Simulation summary

Calculations on Ti4IrAu (110) [P4/mmm] (4.3-Å-thick slab) with HSEsol (remark: doubtful: it includes the strain energy of another functional's geometry) yield a surface formation energy of 2.33 J/m^2. With MACE-MPA-0 (machine-learned potential), we obtain for Co3Pt (100) [I4/mmm] (3.6-Å-thick slab) a surface formation energy of 2.28 J/m^2. With mBEEF, we obtain for BiGaO3 (001) [P2_1/c] (7.5-Å-thick slab) (remark: doubtful: it includes the strain energy of another functional's geometry) a surface formation energy of 0.38 J/m^2. With DFT (LDA), we obtain for In3Se (10-10) [R-3m] (4.5-Å-thick slab) (remark: doubtful: it includes the strain energy of another functional's geometry) a surface formation energy of 0.51 J/m^2.